DFT results

gas-phase dissociative electron attachment e⁻ + ZnEtCl → ZnCl + C2H5⁻
functional: CCSD(T)//ωB97X-D3(BJ)
remark: not checked against measurements
0 K thermochemical limit for the reaction: 3.32 eV

reaction C2H2(g) + e⁻ → CH⁺(g) + CH⁻(g) + e⁻, parent molecule: acetylene
functional: B2GP-PLYP-D3(BJ)//ωB97X-D3(BJ)
remark: not checked against measurements
0 K thermochemical limit for the reaction: 19.46 eV

electron-attachment-induced fragmentation of vapor-phase CrO2Cl2 into CrOCl2⁻ and neutral O
functional: r2SCAN-D4//ωB97X-D3(BJ)
remark: not checked against measurements; the double hybrid and the other functionals disagree
0 K thermochemical limit for the reaction: 2.08 eV

process PBr(g) + e⁻ → P⁺(g) + Br(g) + 2e⁻
functional: CCSD(T)//ωB97X-D3(BJ)
remark: not checked against measurements
0 K thermochemical limit for the reaction: 13.09 eV

gas-phase EI fragmentation pathway MoOBr4 + e⁻ → MoBr4 + O⁺ + 2e⁻
functional: PBE0-D3(BJ)//ωB97X-D3(BJ)
remark: not checked against measurements
0 K thermochemical limit for the reaction: 18.20 eV

gas-phase ion-pair formation e⁻ + AlMe(SiMe3) → Al(SiMe3)⁺ + CH3⁻ + e⁻
functional: B2GP-PLYP-D3(BJ)//ωB97X-D3(BJ)
remark: not checked against measurements
0 K thermochemical limit for the reaction: 8.66 eV

gas-phase electron-impact dissociative ionization e + Zn(SH)2 → Zn(SH)⁺ + SH + 2e
functional: B2GP-PLYP-D3(BJ)//ωB97X-D3(BJ)
remark: not checked against measurements
0 K thermochemical limit for the reaction: 11.64 eV

OH⁺ + WO + 2e⁻ fragmentation channel of gas-phase WO(OH) under electron impact
functional: PBE0-D3(BJ)//ωB97X-D3(BJ)
remark: not checked against measurements; a ground state's spin is unsure
0 K thermochemical limit for the reaction: 17.95 eV

gas-phase ion-pair formation e⁻ + NEt2 → CH3CHNCH2CH3⁺ + H⁻ + e⁻, parent molecule: diethylaminyl radical
functional: r2SCAN-D4//ωB97X-D3(BJ)
remark: not checked against measurements
0 K thermochemical limit for the reaction: 9.01 eV

gas-phase dissociative electron attachment e⁻ + Ge(O)Me2 → GeMe2⁻ + O
functional: r2SCAN-D4//ωB97X-D3(BJ)
remark: not checked against measurements
0 K thermochemical limit for the reaction: 4.24 eV

gas-phase electron-impact dissociative ionization e + IrOBr3 → IrOBr2⁺ + Br + 2e
functional: B2GP-PLYP-D3(BJ)//ωB97X-D3(BJ)
remark: not checked against measurements
0 K thermochemical limit for the reaction: 10.98 eV

gas-phase dissociative ionization e⁻ + Ti(NEt2)2 → Ti(NEt2) + NEt2⁺ (rearranged) + 2 e⁻
functional: PBE0-D3(BJ)//ωB97X-D3(BJ)
remark: not checked against measurements; a ground state's spin is unsure
0 K thermochemical limit for the reaction: 8.59 eV

the gas-phase dissociative electron attachment e⁻ + VH → V⁻ + H
functional: CCSD(T)//ωB97X-D3(BJ)
remark: not checked against measurements
0 K thermochemical limit for the reaction: 1.98 eV

gas-phase electron-impact dissociative ionization e + In(O2CH)3 → In(O2CH)2⁺ + O2CH + 2e
functional: B2GP-PLYP-D3(BJ)//ωB97X-D3(BJ)
remark: not checked against measurements
0 K thermochemical limit for the reaction: 11.78 eV

gas-phase EI fragmentation pathway HfCl3 + e⁻ → HfCl2 + Cl⁺ + 2e⁻
functional: r2SCAN-D4//ωB97X-D3(BJ)
remark: not checked against measurements
0 K thermochemical limit for the reaction: 18.45 eV

gas-phase ion-pair production with cation rearrangement (e⁻ + Zr(SiH3)4 → Zr(SiH3)3⁺ + SiH3⁻ + e⁻)
functional: ωB97M-V//ωB97X-D3(BJ)
remark: not checked against measurements
0 K thermochemical limit for the reaction: 6.50 eV